Calculations on the (21-30) hexagonal rhenium diboride surface with DFT (r2SCAN) yield a surface energy of 3.77 J/m². Calculations on the (010) K1 Lu1 Te3 Zn1 surface [Cmcm, no. 63] with r²SCAN+rVV10 yield a surface energy of 0.29 J/m². With DFT (r2SCAN), we obtain for the (11-21) surface of Y3Pd2In3 [P-62m] a surface energy of 1.07 J/m². Calculations on the (301) surface of VMo4Si3 [I4/mcm] with DFT (r2SCAN) yield a surface energy of 2.76 J/m².